Calculated properties

| Crystal | Space group | Theory | Result |
|---|---|---|---|
| monoclinic La4BCl4 | C2/m | r²SCAN+rVV10 | E_f -1.84 eV/atom |
| Ti2Ir2PdCuAl2 | P-4m2 | DFT-r2SCAN | main component Vzz of the EFG tensor at Al 0.37 ×10²¹ V/m²; EFG asymmetry parameter η at the Al site 0.68; Al quadrupolar coupling constant CQ (absolute value) 1.32 MHz; highest ν_NQR(Al) 0.370 MHz |
| triclinic C11H19NO | P-1 | r²SCAN+rVV10 | me* (DOS) 2.8 mₑ; NC (300 K) 1.2e+20 per cm³; CB1–CB2 separation 0.30 eV; hole effective mass mh* 5.6 mₑ; hole density-of-states effective mass 5.4 mₑ; effective density of states for holes at T = 300 K 3.2e+20 per cm³ |
| orthorhombic Tl2UF6 | Immm | r²SCAN+U shifted to the HSE06 gap | threshold energy for direct absorption of 1 per micrometer 4.66 eV; computed blueshift of the absorption onset from the bandgap 1.26 eV; threshold energy for direct absorption of 10 per micrometer 6.66 eV; α_dir(589 nm) 0.00 per μm; ideal PCE at 0.5 μm absorber thickness (direct transitions only) 0.2 % |
| orthorhombic Ba2InSbS5 | Cmc21 | r²SCAN+rVV10 | mh* (∥ a) 0.53 mₑ; hole mass parallel to the c-axis 0.81 mₑ; hole mass along the b-axis 2.8 mₑ |
| tetragonal Ca2Zn4SnGe3 | P-4m2 | DFT-r2SCAN | calcium 3d density of states at the Fermi energy per eV per calcium atom 0.10; zinc 3d density of states at the Fermi energy per eV per zinc atom 0.008; tin 5s density of states at the Fermi energy per eV per tin atom 0.036; tin 5p density of states at the Fermi energy per eV per tin atom 0.24; germanium 4s density of states at the Fermi energy per eV per germanium atom 0.020; germanium 4p density of states at the Fermi energy per eV per germanium atom 0.23 |
| monoclinic NaTlRaO3 | C2/c | DFT-r2SCAN | volume 17.0 Å³ per atom |
| tetragonal ordered Ba0.2Ca0.8Mg | P4/mmm | DFT-r2SCAN | closest Ca–Mg contact distance 3.42 angstrom; closest Ba–Mg contact distance 3.78 angstrom |
| monoclinic RbZnVCl6 | C2 | r²SCAN+U+rVV10 | closest V–Cl contact distance 2.37 angstrom; closest Zn–Cl contact distance 2.43 angstrom; closest Rb–Cl contact distance 3.23 angstrom |
| cubic YCu5 | F-43m | DFT-r2SCAN | shear elastic modulus 35.8 GPa; Young's modulus 97.8 GPa; Poisson's coefficient ν 0.37; density 7.95 g/cc; bulk modulus −V(∂P/∂V) 121 GPa; universal elastic anisotropy index 0.03 |
| tetragonal PbBi2O6 | P42/mnm | DFT-r2SCAN | average QTAIM atomic volume of Pb 14.7 Å³; average QTAIM atomic volume of Bi 15.4 Å³; average QTAIM atomic volume of O 14.8 Å³ |
| monoclinic Nb2Pd8In | C2/m | DFT-r2SCAN | In quadrupolar coupling constant CQ (absolute value) 108 MHz; highest ν_NQR(In) 18.1 MHz |